Relaxed structures from a DFT study of Hf on Si's site near the interface of monoclinic HfO2(001) on amorphous SiO2

They can include metastable forms and reference structures, such as a clean host or a free molecule. Learned potentials proposed many of the starting structures, and made any amorphous part.

A periodic cell (Hf51O178Si38, charge -1, net moment 1 μB), relaxed in r2SCAN:
267
Lattice="11.4649 0 0 0.1224 11.5557 0 0 0 26.6217" pbc="T T T"
O 10.442 1.8 0.051
O 2.878 8.667 0.095
O 7.882 8.816 0.089
O 3.423 11.366 0.059
O 0.413 4.024 0.228
O 1.192 6.741 0.192
O 6.24 4.175 0.33
O 9.636 5.342 0.39
O 2.816 2.332 0.539
O 0.585 9.318 0.517
O 7.45 0.216 0.673
Hf 5.665 11.411 0.731
O 5.387 7.008 0.849
Hf 3.461 6.782 1.018
Hf 9.989 9.008 0.999
Hf 0.766 2.354 1.174
Hf 7.853 4.495 1.243
Hf 9.143 0.782 1.391
Hf 4.78 3.221 1.398
Hf 0.139 5.51 1.507
Hf 2.398 10.146 1.528
O 1.164 0.302 1.75
Hf 6.813 7.966 1.664
O 8.32 2.672 1.821
O 3.63 4.88 1.761
O 5.866 9.714 1.899
O 10.618 7.334 1.98
O 5.5 1.457 2.382
O 10.139 10.694 2.412
O 7.762 6.171 2.454
O 3.301 8.386 2.578
O 10.807 1.776 2.719
O 0.964 3.769 2.659
O 8.614 8.673 2.726
O 3.893 10.998 2.741
O 6.324 4.029 2.839
O 1.74 6.29 2.769
O 10.287 5.073 3.161
O 8.163 0.562 3.308
O 3.616 2.883 3.277
O 1.264 9.75 3.28
O 5.926 7.596 3.533
Hf 0.228 0.026 3.609
Hf 7.163 2.293 3.686
Hf 2.631 4.622 3.701
Hf 9.516 6.954 3.671
Hf 4.85 9.353 3.735
Hf 3.992 1.064 4.025
Hf 10.881 3.353 4.149
Hf 1.787 7.937 4.104
Hf 8.684 10.303 4.091
Hf 6.334 5.692 4.167
O 1.952 0.814 4.395
O 8.867 3.043 4.516
O 4.341 5.418 4.48
O 11.242 7.545 4.549
O 6.664 10.052 4.457
O 10.563 10.556 5.045
O 5.88 1.315 5.05
O 8.233 5.927 5.115
O 1.33 3.637 5.154
O 3.659 8.244 5.16
O 11.158 1.477 5.331
O 4.372 10.723 5.338
O 6.608 3.783 5.4
O 2.067 6.079 5.406
O 8.962 8.384 5.371
O 3.609 2.026 5.931
O 10.507 4.411 5.949
O 1.373 8.963 5.917
O 8.291 11.292 5.944
O 5.972 6.579 6.076
Hf 1.603 1.741 6.276
Hf 8.492 4.06 6.336
Hf 10.861 8.62 6.32
Hf 6.288 10.965 6.285
Hf 3.94 6.359 6.365
Hf 9.919 0.416 6.693
Hf 5.33 2.749 6.714
Hf 3.113 9.65 6.728
Hf 0.787 5.062 6.782
Hf 7.716 7.348 6.774
O 2.134 11.436 7.032
O 8.984 2.241 7.135
O 4.36 4.527 7.138
O 6.715 9.119 7.096
O 11.321 6.859 7.234
O 10.888 10.274 7.641
O 6.223 1.05 7.666
O 1.66 3.351 7.733
O 8.583 5.657 7.774
O 4.011 7.957 7.769
O 0.107 1.292 7.948
O 4.786 10.525 7.928
O 7.026 3.63 8.001
O 2.449 5.922 8.044
O 9.355 8.197 8.033
O 8.842 0.087 8.524
O 2.012 9.296 8.507
O 4.295 2.436 8.557
O 11.152 4.705 8.625
O 6.677 7.038 8.697
Hf 7.92 1.873 8.896
Hf 5.672 8.806 8.93
Hf 1.091 11.109 8.863
Hf 3.322 4.206 8.971
Hf 10.235 6.516 9.057
Hf 4.713 0.596 9.277
Hf 9.384 9.835 9.342
Hf 0.167 2.892 9.367
Hf 7.105 5.207 9.427
Hf 2.497 7.555 9.444
O 2.711 0.251 9.663
O 7.395 9.544 9.719
O 9.641 2.436 9.879
O 5.096 4.895 9.864
O 0.53 7.105 9.92
O 11.261 10.122 10.202
O 6.596 0.835 10.256
O 2.024 3.17 10.312
O 8.962 5.385 10.412
O 4.427 7.73 10.397
O 0.462 0.987 10.541
O 7.333 3.291 10.539
O 5.137 10.228 10.511
O 2.826 5.595 10.642
O 9.688 7.917 10.731
O 4.32 1.607 11.079
O 2.108 8.845 11.108
O 8.966 10.955 11.137
O 11.253 3.871 11.266
Hf 2.315 1.202 11.518
O 6.71 6.112 11.532
Hf 9.213 3.627 11.589
Hf 4.707 5.919 11.627
Hf 7.058 10.457 11.595
Hf 0.113 8.257 11.702
Hf 6.132 2.192 11.79
Hf 10.748 11.536 11.821
Hf 3.851 9.463 11.894
Hf 1.552 4.587 12.031
Hf 8.414 7.025 12.359
O 7.526 8.755 12.364
O 3.023 11.141 12.361
O 4.999 3.843 12.498
O 1.458 6.883 12.57
O 11.002 9.841 12.712
O 9.635 1.65 12.807
O 2.527 2.879 12.843
O 7.203 0.663 12.884
O 4 7.723 13.016
O 0.685 0.663 13.143
O 7.602 3.071 13.055
O 9.353 4.934 13.097
O 5.455 10.491 13.092
O 10.481 7.075 13.176
O 3.284 5.397 13.28
Si 3.984 3.078 13.539
O 4.768 1.578 13.614
Si 8.242 1.702 13.65
Si 2.708 6.888 13.591
O 0.481 4.788 13.669
Si 10.587 5.587 13.938
Si 5.017 0.029 14.242
O 8.057 6.933 14.347
O 1.584 9.828 14.266
Si 0.813 11.293 14.457
O 3.838 3.48 15.055
O 2.279 7.405 15.073
O 3.916 11.015 15.095
O 10.77 11.039 15.057
O 8.182 1.676 15.278
O 6.123 0.232 15.394
O 10.387 5.394 15.541
Si 1.577 8.798 15.53
O 8.918 9.137 15.542
O 1.507 0.422 15.705
Si 8.189 7.681 15.747
O 11.486 8.641 15.923
Si 10.319 9.783 15.992
Si 6.865 1.383 16.232
Si 2.875 11.122 16.308
O 5.966 2.737 16.424
O 6.725 7.866 16.391
Si 4.568 3.578 16.475
O 4.733 5.164 16.727
O 2.394 9.603 16.693
O 8.986 6.918 16.97
Si 10.212 5.875 17.069
O 3.505 2.983 17.527
O 10.213 10.319 17.5
O 3.382 0.329 17.574
O 0.096 6.613 17.571
O 4.519 7.718 17.608
O 7.173 0.787 17.705
Si 6.031 8.324 17.758
Si 4.146 6.156 17.872
O 6.278 9.91 17.851
O 2.564 5.999 18.056
O 9.971 4.711 18.218
Si 3.042 1.701 18.379
O 1.463 1.727 18.696
Si 1.168 6.393 18.748
Si 6.993 11.082 18.711
Si 10.035 10.586 19.069
O 4.901 5.658 19.21
O 6.57 7.702 19.171
O 10.702 0.386 19.444
O 8.433 10.68 19.363
O 1.339 7.742 19.603
O 3.938 1.737 19.704
Si 10.671 4.41 19.686
O 0.619 5.206 19.699
Si 0.342 1.489 19.85
O 10.731 9.388 19.92
O 5.9 11.377 19.864
O 10.965 2.856 19.98
Si 6.053 6.43 20.029
O 7.304 5.454 20.276
O 1.79 10.157 20.447
Si 0.721 8.928 20.488
Si 4.787 0.79 20.693
O 9.736 4.913 20.922
O 1.144 1.028 21.204
O 5.827 1.717 21.494
Si 8.248 5.059 21.526
O 5.356 6.797 21.453
O 3.639 0.009 21.571
Si 2.152 11.26 21.597
O 5.182 4.173 22.001
O 0.571 8.454 22.034
O 7.72 3.623 22.121
Si 6.235 2.995 22.375
Si 4.967 5.684 22.569
O 8.186 6.254 22.635
O 1.649 10.616 23.018
O 3.499 5.78 23.175
Si 0.717 9.305 23.41
Hf 0.242 4.538 23.719
O 5.953 5.853 23.833
O 6.114 2.429 23.891
O 10.717 9.691 23.937
Si 7.316 6.673 23.969
O 10.978 2.845 24.16
O 6.991 8.231 24.206
O 10.18 0.567 24.32
O 10.476 5.848 24.393
O 8.253 10.397 24.506
O 3.573 1.508 24.609
O 1.913 4.402 24.585
O 1.35 8.4 24.588
Si 3.328 5.122 24.684
Si 9.796 10.682 24.817
Si 4.898 2.426 24.945
O 4.376 3.936 25.042
Si 11.046 1.615 25.16
O 8.057 6.154 25.305
Si 7.214 9.431 25.299
O 1.132 1.202 25.619
Si 9.639 6.31 25.678
O 5.902 10.241 25.729
O 3.498 6.254 25.752
Si 2.752 1.166 25.977
O 10.132 7.792 26.012
Si 1.383 8.228 26.199
O 5.294 1.821 26.405
O 9.947 10.72 26.433

A periodic cell (Hf51O178Si38, charge +1, net moment 1 μB), relaxed in r2SCAN:
267
Lattice="11.4649 0 0 0.1224 11.5557 0 0 0 26.6217" pbc="T T T"
O 10.427 1.949 0.03
O 2.849 8.652 0.035
O 0.53 4.04 0.052
O 7.929 8.864 0.106
O 3.381 11.354 0.055
O 1.164 6.733 0.224
O 6.1 4.186 0.26
O 9.748 5.185 0.407
O 2.71 2.335 0.48
O 0.552 9.306 0.49
O 7.395 0.29 0.583
O 5.426 7.062 0.632
Hf 5.621 11.427 0.696
Hf 3.527 6.783 0.866
Hf 9.964 9.018 0.985
Hf 0.717 2.222 1.206
Hf 7.736 4.494 1.163
Hf 9.075 0.796 1.367
Hf 4.693 3.214 1.379
Hf 2.375 10.097 1.518
Hf 0.127 5.565 1.574
Hf 6.79 7.977 1.64
O 1.138 0.292 1.733
O 3.587 4.929 1.725
O 8.273 2.698 1.768
O 5.846 9.735 1.865
O 10.582 7.329 1.965
O 5.438 1.451 2.326
O 7.74 6.158 2.375
O 10.092 10.686 2.379
O 0.91 3.75 2.543
O 3.261 8.338 2.517
O 10.764 1.739 2.709
O 8.582 8.658 2.712
O 3.844 10.967 2.729
O 6.278 4.026 2.78
O 1.633 6.258 2.839
O 8.098 0.553 3.24
O 3.534 2.866 3.215
O 10.296 5.098 3.197
O 1.229 9.733 3.249
O 5.849 7.555 3.435
Hf 0.307 11.551 3.633
Hf 7.121 2.301 3.662
Hf 2.593 4.621 3.702
Hf 9.474 6.96 3.693
Hf 4.811 9.344 3.716
Hf 3.947 1.055 4.009
Hf 10.836 3.348 4.144
Hf 6.293 5.679 4.148
Hf 1.753 7.927 4.11
Hf 8.638 10.3 4.079
O 1.911 0.79 4.375
O 6.628 10.003 4.443
O 8.832 3.023 4.487
O 4.306 5.377 4.468
O 11.203 7.555 4.539
O 5.842 1.313 5.003
O 10.522 10.548 5.022
O 1.289 3.635 5.095
O 8.196 5.92 5.077
O 3.631 8.245 5.129
O 11.13 1.464 5.318
O 4.347 10.723 5.318
O 6.578 3.777 5.362
O 2.051 6.075 5.415
O 8.931 8.38 5.366
O 3.573 2.039 5.887
O 10.475 4.383 5.94
O 1.343 8.964 5.903
O 8.253 11.306 5.898
O 5.941 6.6 6.022
Hf 1.57 1.731 6.274
Hf 8.458 4.048 6.333
Hf 10.832 8.61 6.333
Hf 6.255 10.954 6.279
Hf 3.914 6.35 6.371
Hf 9.882 0.41 6.693
Hf 5.297 2.743 6.702
Hf 3.087 9.646 6.726
Hf 0.756 5.055 6.782
Hf 7.682 7.343 6.777
O 2.118 11.438 7.022
O 8.955 2.233 7.12
O 4.355 4.53 7.134
O 6.71 9.127 7.1
O 11.299 6.849 7.225
O 6.192 1.042 7.637
O 10.861 10.271 7.624
O 1.636 3.342 7.703
O 8.558 5.647 7.751
O 3.989 7.95 7.751
O 0.08 1.283 7.939
O 4.763 10.513 7.916
O 6.999 3.621 7.981
O 2.429 5.908 8.04
O 9.336 8.183 8.039
O 8.799 0.069 8.504
O 4.263 2.424 8.531
O 1.989 9.29 8.495
O 11.134 4.697 8.614
O 6.643 7.023 8.669
Hf 7.896 1.869 8.896
Hf 5.651 8.801 8.935
Hf 1.07 11.104 8.867
Hf 3.308 4.202 8.975
Hf 10.217 6.505 9.07
Hf 4.689 0.589 9.274
Hf 9.36 9.83 9.349
Hf 0.146 2.884 9.368
Hf 7.088 5.198 9.425
Hf 2.477 7.547 9.448
O 2.691 0.24 9.659
O 7.38 9.502 9.744
O 9.621 2.428 9.869
O 5.085 4.887 9.86
O 0.513 7.094 9.919
O 6.578 0.829 10.24
O 11.239 10.118 10.191
O 2.008 3.166 10.299
O 8.95 5.364 10.396
O 4.414 7.726 10.387
O 0.447 0.981 10.543
O 7.316 3.287 10.526
O 5.124 10.223 10.508
O 2.817 5.59 10.64
O 9.677 7.887 10.761
O 4.303 1.606 11.066
O 2.092 8.83 11.105
O 8.954 10.946 11.134
O 11.24 3.869 11.262
Hf 2.302 1.199 11.522
O 6.711 6.122 11.54
Hf 9.202 3.626 11.589
Hf 4.703 5.913 11.63
Hf 7.05 10.44 11.608
Hf 0.104 8.23 11.72
Hf 6.118 2.184 11.783
Hf 10.741 11.523 11.828
Hf 3.836 9.458 11.894
Hf 1.539 4.583 12.039
Hf 8.416 7.027 12.407
O 7.536 8.757 12.419
O 3.009 11.134 12.356
O 4.998 3.846 12.484
O 1.457 6.859 12.574
O 11.001 9.823 12.709
O 9.63 1.641 12.794
O 2.527 2.88 12.844
O 7.195 0.657 12.877
O 7.596 3.064 13.038
O 3.99 7.717 13.015
O 9.355 4.913 13.124
O 5.443 10.495 13.089
O 0.686 0.648 13.152
O 10.494 7.052 13.217
O 3.287 5.386 13.282
Si 3.984 3.096 13.538
O 4.769 1.591 13.608
Si 8.239 1.697 13.637
Si 2.706 6.875 13.599
O 0.481 4.764 13.689
Si 10.588 5.558 13.979
Si 5.022 0.042 14.237
O 1.58 9.805 14.285
O 8.148 6.927 14.419
Si 0.823 11.281 14.467
O 3.864 3.511 15.056
O 2.272 7.384 15.084
O 3.916 11.046 15.094
O 10.778 11.024 15.057
O 8.19 1.681 15.265
O 6.128 0.237 15.392
O 10.427 5.337 15.607
Si 1.6 8.786 15.558
O 1.504 0.394 15.735
O 8.957 9.147 15.655
Si 8.288 7.663 15.823
O 11.524 8.655 16.034
Si 10.363 9.812 16.055
Si 6.877 1.389 16.22
Si 2.893 11.112 16.32
O 5.982 2.742 16.428
Si 4.584 3.577 16.481
O 6.818 7.787 16.467
O 2.462 9.578 16.698
O 4.741 5.154 16.794
O 9.145 6.936 17.05
Si 10.335 5.856 17.131
O 3.518 2.965 17.526
O 10.288 10.44 17.534
O 3.384 0.31 17.605
O 0.314 6.439 17.598
O 7.197 0.803 17.697
O 4.644 7.688 17.774
Si 6.156 8.311 17.821
O 6.362 9.901 17.867
Si 4.314 6.114 18.023
Si 3.076 1.692 18.392
O 10.05 4.776 18.416
O 2.76 5.947 18.409
Si 7.037 11.107 18.709
O 1.499 1.752 18.752
Si 1.3 6.407 18.869
Si 10.07 10.679 19.099
O 5.248 5.597 19.246
O 6.816 7.722 19.201
O 8.474 10.751 19.391
O 10.712 0.489 19.535
O 1.352 7.828 19.599
O 3.969 1.741 19.725
Si 10.786 4.455 19.829
Si 0.425 1.504 19.933
O 10.765 9.479 19.945
O 5.934 11.385 19.859
O 0.676 5.332 19.953
Si 6.359 6.437 20.053
O 11.141 2.932 20.196
O 7.666 5.509 20.34
Si 0.746 9.005 20.5
O 1.837 10.21 20.484
Si 4.841 0.799 20.697
O 1.224 1.057 21.29
O 9.996 4.845 21.32
O 5.892 1.733 21.49
O 5.677 6.819 21.481
O 3.718 0.024 21.613
Si 8.366 5.039 21.702
Si 2.237 11.275 21.654
O 5.29 4.227 21.938
O 0.561 8.501 22.039
O 7.791 3.598 22.205
Si 6.259 3.006 22.383
Si 5.111 5.729 22.536
O 8.276 6.195 22.83
O 3.608 5.96 22.986
O 1.732 10.609 23.063
Hf 11.378 4.561 23.245
Si 0.736 9.342 23.423
O 6.02 2.499 23.901
O 1.652 4.808 23.892
O 5.983 5.782 23.9
O 10.767 9.831 23.952
O 11.086 2.909 24.101
Si 7.328 6.606 24.125
O 10.054 0.702 24.333
O 7.034 8.165 24.305
Si 3.143 5.225 24.383
O 10.431 5.655 24.428
O 3.472 1.43 24.544
O 8.256 10.386 24.484
O 1.286 8.352 24.572
O 4.005 3.895 24.738
Si 9.775 10.767 24.81
Si 4.725 2.458 24.859
Si 11.026 1.684 25.137
Si 7.23 9.44 25.315
O 8.056 6.046 25.47
O 1.06 1.146 25.599
O 3.314 6.178 25.62
Si 9.671 6.21 25.748
O 5.898 10.227 25.716
Si 2.693 1.126 25.942
O 10.138 7.706 25.997
Si 1.341 8.204 26.181
O 5.128 1.882 26.339
O 9.942 10.783 26.426

A periodic cell (Hf51O178Si38, charge +2), relaxed in r2SCAN:
267
Lattice="11.4649 0 0 0.1224 11.5557 0 0 0 26.6217" pbc="T T T"
O 10.426 1.885 0.026
O 3.406 11.341 0.047
O 2.844 8.649 0.06
O 7.907 8.838 0.095
O 0.502 4.037 0.19
O 1.133 6.749 0.187
O 6.117 4.173 0.258
O 9.661 5.239 0.43
O 2.763 2.294 0.524
O 0.541 9.311 0.47
O 7.407 0.274 0.615
O 5.349 7.022 0.705
Hf 5.608 11.419 0.726
Hf 3.439 6.771 0.98
Hf 9.952 8.99 0.983
Hf 0.742 2.311 1.182
Hf 7.755 4.48 1.181
Hf 9.128 0.782 1.37
Hf 4.701 3.198 1.401
Hf 0.12 5.49 1.539
Hf 2.369 10.118 1.524
Hf 6.771 7.945 1.629
O 1.137 0.285 1.728
O 3.601 4.888 1.747
O 8.264 2.667 1.759
O 5.845 9.71 1.86
O 10.59 7.318 1.951
O 5.457 1.43 2.34
O 7.725 6.143 2.394
O 10.103 10.666 2.379
O 3.269 8.346 2.538
O 0.931 3.737 2.636
O 10.763 1.746 2.695
O 8.575 8.642 2.701
O 3.864 10.968 2.72
O 6.287 4.007 2.788
O 1.699 6.265 2.767
O 10.291 5.072 3.179
O 8.124 0.543 3.254
O 3.574 2.86 3.257
O 1.238 9.728 3.259
O 5.866 7.557 3.454
Hf 0.196 0.002 3.611
Hf 7.132 2.278 3.667
Hf 2.601 4.611 3.711
Hf 9.487 6.942 3.671
Hf 4.823 9.334 3.719
Hf 3.954 1.039 4.024
Hf 6.306 5.668 4.149
Hf 1.759 7.915 4.106
Hf 8.651 10.283 4.074
Hf 10.85 3.331 4.154
O 1.921 0.786 4.38
O 6.635 10.009 4.44
O 8.837 3.02 4.484
O 4.318 5.386 4.468
O 11.214 7.539 4.53
O 5.853 1.3 5.017
O 10.534 10.539 5.022
O 1.306 3.621 5.136
O 8.207 5.91 5.081
O 3.638 8.234 5.136
O 11.134 1.458 5.313
O 4.35 10.709 5.322
O 6.583 3.769 5.367
O 2.049 6.064 5.396
O 8.939 8.369 5.357
O 3.584 2.008 5.916
O 10.481 4.38 5.943
O 1.354 8.94 5.918
O 8.263 11.287 5.906
O 5.951 6.585 6.034
Hf 1.576 1.724 6.277
Hf 8.464 4.044 6.328
Hf 10.836 8.603 6.322
Hf 6.266 10.948 6.277
Hf 3.924 6.345 6.359
Hf 9.89 0.401 6.685
Hf 5.309 2.735 6.703
Hf 3.099 9.638 6.728
Hf 0.762 5.045 6.782
Hf 7.693 7.335 6.769
O 2.11 11.417 7.021
O 8.959 2.225 7.117
O 4.349 4.517 7.128
O 6.709 9.114 7.095
O 11.3 6.84 7.221
O 6.201 1.033 7.646
O 10.87 10.261 7.63
O 1.644 3.334 7.722
O 8.563 5.641 7.755
O 3.992 7.939 7.758
O 0.083 1.281 7.935
O 4.767 10.506 7.918
O 7.005 3.616 7.982
O 2.43 5.904 8.035
O 9.341 8.18 8.032
O 8.815 0.068 8.507
O 4.285 2.424 8.548
O 2.007 9.287 8.529
O 11.14 4.693 8.622
O 6.652 7.019 8.678
Hf 7.903 1.862 8.891
Hf 5.66 8.791 8.929
Hf 1.069 11.103 8.86
Hf 3.314 4.19 8.964
Hf 10.22 6.501 9.06
Hf 4.696 0.58 9.271
Hf 9.37 9.824 9.342
Hf 0.148 2.877 9.365
Hf 7.093 5.19 9.419
Hf 2.479 7.521 9.435
O 2.69 0.254 9.642
O 7.387 9.512 9.731
O 9.625 2.43 9.874
O 5.085 4.891 9.859
O 0.509 7.101 9.918
O 6.583 0.824 10.247
O 11.254 10.099 10.204
O 2.016 3.152 10.305
O 8.952 5.367 10.401
O 4.406 7.724 10.4
O 0.445 0.976 10.534
O 7.317 3.284 10.525
O 5.133 10.214 10.505
O 2.809 5.582 10.637
O 9.663 7.897 10.754
O 4.306 1.585 11.076
O 2.093 8.793 11.146
O 8.961 10.948 11.127
O 11.251 3.853 11.278
Hf 2.303 1.195 11.509
Hf 9.204 3.63 11.589
Hf 4.71 5.897 11.634
O 6.709 6.112 11.551
Hf 7.055 10.459 11.592
Hf 11.538 8.257 11.712
Hf 6.124 2.186 11.785
Hf 10.737 11.541 11.83
Hf 3.883 9.425 11.903
Hf 1.561 4.562 12.012
O 3.008 11.092 12.309
Hf 8.406 7.029 12.396
O 7.51 8.755 12.394
O 4.989 3.837 12.486
O 1.465 6.911 12.572
O 10.979 9.84 12.716
O 9.638 1.643 12.804
O 2.523 2.868 12.842
O 7.199 0.662 12.877
O 7.607 3.069 13.034
O 4.015 7.695 13.037
O 0.713 0.638 13.134
O 9.373 4.925 13.122
O 5.438 10.498 13.083
O 10.491 7.082 13.21
O 3.267 5.381 13.27
Si 3.981 3.08 13.544
O 4.766 1.58 13.61
Si 8.242 1.701 13.645
Si 2.718 6.873 13.618
O 0.518 4.861 13.672
Si 10.587 5.595 13.98
Si 5.029 0.038 14.248
O 1.581 9.805 14.277
O 8.148 6.947 14.407
Si 0.834 11.284 14.465
O 10.787 11.041 15.049
O 3.851 3.508 15.054
O 2.267 7.385 15.091
O 3.92 11.033 15.09
O 8.19 1.688 15.269
O 6.14 0.234 15.392
O 10.429 5.349 15.597
Si 1.595 8.793 15.559
O 8.957 9.166 15.633
O 1.519 0.405 15.721
Si 8.284 7.687 15.819
O 11.516 8.666 16.022
Si 10.36 9.83 16.048
Si 6.876 1.395 16.227
Si 2.899 11.118 16.322
O 5.974 2.745 16.411
Si 4.578 3.583 16.479
O 6.816 7.813 16.46
O 2.454 9.588 16.696
O 4.735 5.163 16.773
O 9.142 6.95 17.032
Si 10.331 5.869 17.128
O 3.517 2.975 17.526
O 10.281 10.455 17.524
O 3.391 0.322 17.599
O 0.308 6.456 17.583
O 7.189 0.815 17.703
O 4.631 7.697 17.745
Si 6.138 8.329 17.814
O 6.343 9.919 17.864
Si 4.303 6.123 18.002
Si 3.074 1.701 18.393
O 10.041 4.793 18.407
O 2.749 5.952 18.383
O 1.495 1.755 18.741
Si 7.028 11.115 18.714
Si 1.295 6.421 18.855
Si 10.065 10.691 19.093
O 5.231 5.606 19.228
O 6.781 7.743 19.203
O 8.469 10.752 19.383
O 10.703 0.502 19.525
O 1.36 7.847 19.573
O 3.967 1.75 19.724
Si 10.777 4.473 19.824
Si 0.417 1.519 19.922
O 0.664 5.355 19.942
O 10.766 9.489 19.931
O 5.934 11.399 19.87
Si 6.326 6.453 20.049
O 11.136 2.949 20.18
O 7.642 5.538 20.33
Si 0.75 9.018 20.479
O 1.834 10.228 20.469
Si 4.835 0.812 20.704
O 1.214 1.075 21.281
O 9.981 4.858 21.312
O 5.877 1.746 21.507
O 5.623 6.819 21.473
O 3.707 0.039 21.615
Si 2.227 11.293 21.642
Si 8.351 5.069 21.687
O 5.234 4.232 21.947
O 0.573 8.503 22.017
O 7.761 3.638 22.195
Si 6.237 3.033 22.382
Si 5.071 5.736 22.543
O 8.265 6.235 22.807
O 1.714 10.628 23.05
O 3.583 5.975 23.051
Hf 11.355 4.554 23.262
Si 0.741 9.344 23.399
O 6.026 2.543 23.912
O 1.629 4.787 23.929
O 5.972 5.789 23.886
O 10.763 9.786 23.95
O 11.061 2.902 24.11
Si 7.307 6.634 24.093
O 10.101 0.665 24.318
O 6.985 8.191 24.281
Si 3.108 5.218 24.429
O 10.404 5.644 24.444
O 8.261 10.38 24.475
O 3.507 1.448 24.572
O 1.321 8.37 24.55
O 4.005 3.917 24.808
Si 9.786 10.744 24.794
Si 4.751 2.484 24.886
Si 11.036 1.669 25.139
Si 7.229 9.441 25.303
O 8.023 6.091 25.444
O 1.089 1.176 25.596
O 3.229 6.168 25.692
Si 9.63 6.223 25.745
O 5.92 10.262 25.725
Si 2.711 1.126 25.956
O 10.127 7.716 25.979
Si 1.351 8.226 26.155
O 5.178 1.89 26.355
O 9.92 10.758 26.421
